{"formula": "Co₃AsO₈", "sg": "R-3m, No. 166", "case": "under 10 GPa", "xc": "r2SCAN", "lattice constant a [Å]": 5.454, "lattice constant c [Å]": 13.45, "density [g/cm³]": 5.459, "mean distance to the nearest neighbour [Å]": 1.831, "shortest distance from O to its first shell of neighbours [Å]": 1.821, "longest distance from O to its first shell of neighbours [Å]": 1.875}
{"formula": "Hf₂Pt₆C", "sg": "Fm-3m, No. 225", "xc": "PBEsol", "remark": "without LO-TO splitting", "top optical phonon [cm-1]": 462}
{"formula": "Sr₂RuAlSe₆", "sg": "Fm-3m, No. 225", "xc": "PBEsol", "density of states within about 0.2 eV of the Fermi level [states/eV per atom]": 0.923, "spin polarisation near the Fermi level [%]": 6.53, "largest spin moment on one atom [μB]": 0.756}
{"formula": "NbWMn2", "sg": "P4/mmm", "case": "P4/mmm order with 33% unlike pairs", "xc": "r2SCAN", "density of states within about 0.4 eV of the Fermi level [states/eV per atom]": 0.778, "energy relative to the Fm-3m order [meV/atom]": 6.035}